WC predicts that the (010) surface of Cu₂Al₅ (space group No. 2) (d_slab = 11.3 Å) (remark: doubtful: it includes the strain energy of another functional's geometry) has a surface energy of 1.10 J/m².

DFT-LDA gives the (100) surface of rutile vanadium dioxide (space group No. 136) (d_slab = 11.3 Å) a surface energy of 0.99 J/m².

GGA-PBEsol predicts that the (112̄0) surface of Si₉C (space group No. 160) (d_slab = 5.5 Å) has a surface energy of 1.14 J/m².

DFT-LDA predicts that the (110) surface of chalcopyrite-type zinc germanium phosphide (d_slab = 7.8 Å) has a surface energy of 1.00 J/m².

PET-OMat-S (machine-learned potential) predicts that the (11-20) surface of Bh CoPt (space group P-6m2) (6.7 Å film) has a surface energy of 2.24 J/m².

r²SCAN+D3(BJ)-ATM predicts that the (0001) surface of corundum V2O3 (space group R-3c) (9.5 Å film) (remark: doubtful: it includes the strain energy of another functional's geometry) has a surface energy of 1.85 J/m².

SevenNet-0 (machine-learned potential) gives the (110) surface of niobium phosphide (space group No. 109) (d_slab = 7.0 Å) a surface energy of 1.68 J/m².

MACE-MPA-0 (machine-learned potential) gives the (112̄0) surface of NaSn₂As₂ (space group No. 166) (d_slab = 6.1 Å) a surface energy of 0.46 J/m².

PBE+D4 gives the (010) surface of Ca₂GaSb (space group No. 38) (d_slab = 9.2 Å) (remark: doubtful: it includes the strain energy of another functional's geometry) a surface energy of 0.86 J/m².

r2SCAN meta-GGA predicts that the (010) surface of PtCu₅ (space group No. 65) (d_slab = 10.8 Å) has a surface energy of 1.79 J/m².

GGA-PBE predicts that the (101) surface of CoNiSi4 (space group P4/mmm) (12.3 Å film) (remark: doubtful: it includes the strain energy of another functional's geometry) has a surface energy of 1.34 J/m².

GGA-PBEsol predicts that the (110) surface of Heusler NbRu₂Al (d_slab = 8.7 Å) (remark: doubtful: it includes the strain energy of another functional's geometry) has a surface energy of 2.82 J/m².

optB88-vdW gives the (001) surface of PtBiTe (space group P213) (6.8 Å film) (remark: doubtful: it includes the strain energy of another functional's geometry) a surface energy of 0.60 J/m².

SevenNet-0 (machine-learned potential) gives the (110) surface of Fe₂RuPb (space group No. 225) (d_slab = 4.3 Å) a surface energy of 0.51 J/m².

r2SCAN meta-GGA predicts that the (001) surface of monoclinic zirconia (d_slab = 10.3 Å) has a surface energy of 1.56 J/m². As measured, ZrO2 (monoclinic, P21/c) has a mean surface energy of 1.9 J/m² (surface enthalpy, derived from experimental data).

CHGNet 0.3.0 (machine-learned potential) gives the (100) surface of niobium dioxide (space group No. 12) (d_slab = 12.4 Å) a surface energy of 0.91 J/m².

RPBE gives the (100) surface of WMo₃N₂ (space group No. 44) (d_slab = 6.3 Å) (remark: doubtful: it includes the strain energy of another functional's geometry) a surface energy of 1.83 J/m².

r2SCAN meta-GGA predicts that the (110) surface of vacancy-ordered double perovskite cesium hexabromoplatinate (d_slab = 7.8 Å) has a surface energy of 0.12 J/m².

GGA-PBEsol gives the (100) surface of NaAlGe (space group No. 129) (d_slab = 10.4 Å) a surface energy of 0.64 J/m².

PBE+D3(BJ) gives the (112̄0) surface of Ag₂ClBr (space group No. 166) (d_slab = 7.9 Å) a surface energy of 0.52 J/m².

GGA-PBEsol predicts that the (001) surface of SrNiO₂ (space group No. 63) (d_slab = 7.4 Å) has a surface energy of 1.03 J/m².

GGA-PBEsol predicts that the (100) surface of GeSiO4 (space group Pmn21) (4.2 Å film) has a surface energy of 2.39 J/m².

MACE-MPA-0 (machine-learned potential) gives the (100) surface of zirconium cobalt hydride (space group No. 63) (d_slab = 5.3 Å) a surface energy of 1.71 J/m².

r2SCAN meta-GGA predicts that the (100) surface of KLaTiO4 (space group P4/nmm) (5.7 Å film) (remark: doubtful: it includes the strain energy of another functional's geometry) has a surface energy of 1.02 J/m².

GGA-PBE gives the (010) surface of Sb₂SeTe₂ (space group No. 8) (d_slab = 4.2 Å) a surface energy of 0.13 J/m².

GGA-PBE predicts that the (110) surface of WNi₄ (space group No. 87) (d_slab = 4.0 Å) (remark: doubtful: it includes the strain energy of another functional's geometry) has a surface energy of 2.58 J/m².

GGA-PBEsol predicts that the (101̄1) surface of rhombohedral bismuth (d_slab = 15.1 Å) (remark: doubtful: it includes the strain energy of another functional's geometry) has a surface energy of 0.46 J/m². When Bi (phase not stated) is measured, the mean surface energy is 0.55 J/m² (523 K).

PET-OMat-S (machine-learned potential) gives the (010) surface of NbAl (space group No. 65) (d_slab = 6.4 Å) a surface energy of 1.66 J/m².

DFT-LDA gives the (101) surface of ZrGeSb (space group No. 129) (d_slab = 13.8 Å) a surface energy of 1.43 J/m².

r²SCAN+SOC gives the (112̄0) surface of YAl₂Si₂ (space group No. 164) (d_slab = 6.3 Å) (remark: doubtful: it includes the strain energy of another functional's geometry) a surface energy of 1.14 J/m².

GGA-PBE gives the (11-20) surface of Mg2SSe (space group R-3m) (5.6 Å film) (remark: doubtful: it includes the strain energy of another functional's geometry) a surface energy of 0.90 J/m².

r2SCAN meta-GGA predicts that the (101) surface of bismuth oxytelluride (space group No. 139) (d_slab = 3.8 Å) has a surface energy of 0.38 J/m².